Calculated properties

1. SrIrO4 (C2/c): MACE-MPA-0 (machine-learned potential) G_VRH 21.13 GPa, aggregate Young's modulus Y (VRH) 56.63 GPa, Poisson's ratio (Voigt–Reuss–Hill average) 0.340, polycrystalline longitudinal elastic wave velocity vl 3.753 km s⁻¹, shear sound speed (polycrystalline) 1.848 km s⁻¹, θD^el 248.4 K
2. FeCoNi₄ (Pmm2, No. 25): PET-OMat-S (machine-learned potential) G_VRH 90.76 GPa, aggregate Young's modulus Y (VRH) 234.0 GPa, Poisson's ratio (Voigt–Reuss–Hill average) 0.289, polycrystalline longitudinal elastic wave velocity vl 5.880 km s⁻¹, shear sound speed (polycrystalline) 3.203 km s⁻¹, θD^el 479.2 K
3. Sr4SnO6 (R-3c): MACE-MPA-0 (machine-learned potential) G_VRH 46.37 GPa, aggregate Young's modulus Y (VRH) 118.5 GPa, elastic stiffness constant C11 137.8 GPa, elastic stiffness constant C12 60.91 GPa, elastic stiffness constant C13 49.66 GPa, elastic stiffness constant C33 215.2 GPa
4. Zr8ZnCd3O2 (P1): SevenNet-0 (machine-learned potential) (remark: doubtful: it relaxed to a cell whose proportions differ from the given one's by over 8%) G_VRH 33.56 GPa, aggregate Young's modulus Y (VRH) 87.36 GPa, highest Γ-point phonon frequency of the simulation cell 398.6 cm-1, energy of mixing ΔE_mix (reference states: Zr₄Zn₂O and Zr₄Cd₂O, both in space group C2/m) 15.10 meV per atom, Poisson's ratio (Voigt–Reuss–Hill average) 0.302, polycrystalline longitudinal elastic wave velocity vl 4.102 km s⁻¹
5. VTaC₂ (C2/m, No. 12): PET-MAD-S 1.6 (machine-learned potential) G_VRH 149.6 GPa, aggregate Young's modulus Y (VRH) 369.5 GPa, Poisson's ratio (Voigt–Reuss–Hill average) 0.235, polycrystalline longitudinal elastic wave velocity vl 6.401 km s⁻¹, shear sound speed (polycrystalline) 3.767 km s⁻¹, θD^el 575.4 K
6. Fe₅NiIr₅Ga (P1, No. 1): PET-OMat-S (machine-learned potential) (remark: not the ground state) G_VRH 131.4 GPa, aggregate Young's modulus Y (VRH) 315.4 GPa, highest Γ-point phonon frequency of the simulation cell 282.1 cm-1, energy of mixing ΔE_mix (reference states: Fe₅Ni₆Ga and Fe₅Ir₆Ga, both in space group C2/m) 14.59 meV per atom, Poisson's ratio (Voigt–Reuss–Hill average) 0.200, polycrystalline longitudinal elastic wave velocity vl 4.813 km s⁻¹
7. Hf₂WAl₃ (R3̄m, No. 166): MACE-MPA-0 (machine-learned potential) G_VRH 80.85 GPa, aggregate Young's modulus Y (VRH) 204.8 GPa, elastic stiffness constant C11 236.2 GPa, elastic stiffness constant C12 103.8 GPa, elastic stiffness constant C13 85.54 GPa, elastic stiffness constant C33 294.7 GPa
8. Bi6O8S (R-3): MACE-MPA-0 (machine-learned potential) G_VRH 23.45 GPa, aggregate Young's modulus Y (VRH) 56.46 GPa, elastic stiffness constant C11 80.19 GPa, elastic stiffness constant C12 19.03 GPa, elastic stiffness constant C13 14.62 GPa, elastic stiffness constant C33 42.77 GPa
9. FeNi₆ (I4/mmm, No. 139): MACE-MPA-0 (machine-learned potential) G_VRH 92.18 GPa, aggregate Young's modulus Y (VRH) 240.4 GPa, elastic stiffness constant C11 351.6 GPa, elastic stiffness constant C12 88.91 GPa, elastic stiffness constant C13 168.1 GPa, elastic stiffness constant C33 285.0 GPa
10. ordered Sc₀.₂In₀.₄Al₀.₄N (Cm, No. 8): PET-MAD-S 1.6+D3(BJ) (machine-learned potential) G_VRH 74.33 GPa, aggregate Young's modulus Y (VRH) 194.2 GPa, highest Γ-point phonon frequency of the simulation cell 722.1 cm-1, Poisson's ratio (Voigt–Reuss–Hill average) 0.306, polycrystalline longitudinal elastic wave velocity vl 7.223 km s⁻¹, shear sound speed (polycrystalline) 3.818 km s⁻¹
11. Pb₇S₃Se₄ (C2/m, No. 12): PET-OMAD-S (machine-learned potential) G_VRH 23.20 GPa, aggregate Young's modulus Y (VRH) 60.18 GPa, Poisson's ratio (Voigt–Reuss–Hill average) 0.297, polycrystalline longitudinal elastic wave velocity vl 3.147 km s⁻¹, shear sound speed (polycrystalline) 1.692 km s⁻¹, θD^el 186.9 K
12. V₂MoAl (Ama2, No. 40): PET-OMAD-S (machine-learned potential) G_VRH 71.56 GPa, aggregate Young's modulus Y (VRH) 189.0 GPa, Poisson's ratio (Voigt–Reuss–Hill average) 0.321, polycrystalline longitudinal elastic wave velocity vl 6.345 km s⁻¹, shear sound speed (polycrystalline) 3.259 km s⁻¹, θD^el 452.5 K
13. Ta₅W₄Pd (P4/mmm, No. 123): PET-MAD-S 1.6 (machine-learned potential) G_VRH 62.77 GPa, aggregate Young's modulus Y (VRH) 169.4 GPa, elastic stiffness constant C11 263.4 GPa, elastic stiffness constant C12 163.5 GPa, elastic stiffness constant C13 151.2 GPa, elastic stiffness constant C33 236.8 GPa
14. BaAlGaSe₄ (Ama2, No. 40): GGA-PBEsol G_VRH 16.76 GPa, aggregate Young's modulus Y (VRH) 42.48 GPa, highest Γ-point phonon frequency of the simulation cell 386.2 cm-1, energy of mixing ΔE_mix (reference states: BaGa₂Se₄ and BaAl₂Se₄, both in space group Cccm) 1.292 meV per atom, Poisson's ratio (Voigt–Reuss–Hill average) 0.267, polycrystalline longitudinal elastic wave velocity vl 3.377 km s⁻¹
15. ScNbC2 (P63/mmc): PET-MAD-S 1.6 (machine-learned potential) G_VRH 114.0 GPa, aggregate Young's modulus Y (VRH) 289.5 GPa, elastic stiffness constant C11 371.5 GPa, elastic stiffness constant C12 109.2 GPa, elastic stiffness constant C13 145.5 GPa, elastic stiffness constant C33 343.5 GPa
16. XA-type Mn₂FeAl: MACE-MPA-0 (machine-learned potential) G_VRH 64.99 GPa, aggregate Young's modulus Y (VRH) 166.6 GPa, elastic stiffness constant C11 166.6 GPa, elastic stiffness constant C12 107.5 GPa, elastic stiffness constant C44 109.3 GPa, Poisson's ratio (Voigt–Reuss–Hill average) 0.282
17. Co₇Pd₂Ni (P3m1, No. 156): PET-OMat-S (machine-learned potential) G_VRH 84.12 GPa, aggregate Young's modulus Y (VRH) 218.0 GPa, elastic stiffness constant C11 305.9 GPa, elastic stiffness constant C12 132.7 GPa, elastic stiffness constant C13 100.7 GPa, elastic stiffness constant C33 321.6 GPa
18. CoPtCu₂ (I4̄m2, No. 119): EAM (force field) G_VRH 54.10 GPa, aggregate Young's modulus Y (VRH) 146.8 GPa, elastic stiffness constant C11 202.3 GPa, elastic stiffness constant C12 142.2 GPa, elastic stiffness constant C13 159.0 GPa, elastic stiffness constant C33 222.1 GPa
19. La₃Al₄Sn₂ (C2/m, No. 12): SevenNet-0 (machine-learned potential) G_VRH 19.78 GPa, aggregate Young's modulus Y (VRH) 53.30 GPa, highest Γ-point phonon frequency of the simulation cell 364.1 cm-1, Poisson's ratio (Voigt–Reuss–Hill average) 0.347, polycrystalline longitudinal elastic wave velocity vl 3.986 km s⁻¹, shear sound speed (polycrystalline) 1.927 km s⁻¹
20. ordered MgCu₂Si₀.₅Ge₀.₅S₃Se (Cm, No. 8): SevenNet-0 (machine-learned potential) G_VRH 20.50 GPa, aggregate Young's modulus Y (VRH) 55.78 GPa, highest Γ-point phonon frequency of the simulation cell 445.4 cm-1, energy of mixing ΔE_mix (reference states: MgCu₂SiS₃Se and MgCu₂GeS₃Se, both in space group Cm) 0.857 meV per atom, Poisson's ratio (Voigt–Reuss–Hill average) 0.361, polycrystalline longitudinal elastic wave velocity vl 4.920 km s⁻¹
21. CrRh₃Pt₂ (Cm, No. 8): PET-OMat-S (machine-learned potential) G_VRH 98.37 GPa, aggregate Young's modulus Y (VRH) 259.6 GPa, highest Γ-point phonon frequency of the simulation cell 250.0 cm-1, Poisson's ratio (Voigt–Reuss–Hill average) 0.320, polycrystalline longitudinal elastic wave velocity vl 5.031 km s⁻¹, shear sound speed (polycrystalline) 2.591 km s⁻¹
22. ScInW₂O₈ (P3̄m1, No. 164): DFT-LDA G_VRH 17.17 GPa, aggregate Young's modulus Y (VRH) 45.96 GPa, elastic stiffness constant C11 98.48 GPa, elastic stiffness constant C12 53.09 GPa
23. LaCN₂F (P2₁/m, No. 11): GGA-PBEsol G_VRH 39.51 GPa, aggregate Young's modulus Y (VRH) 103.9 GPa, Poisson's ratio (Voigt–Reuss–Hill average) 0.314, polycrystalline longitudinal elastic wave velocity vl 5.399 km s⁻¹, shear sound speed (polycrystalline) 2.810 km s⁻¹, θD^el 396.8 K
24. PbZrO₃ (R3c, No. 161): r2SCAN meta-GGA G_VRH 55.61 GPa, aggregate Young's modulus Y (VRH) 139.2 GPa, elastic stiffness constant C13 39.35 GPa, elastic stiffness constant C44 45.83 GPa, shear sound speed (polycrystalline) 2.650 km s⁻¹, θD^el 359.0 K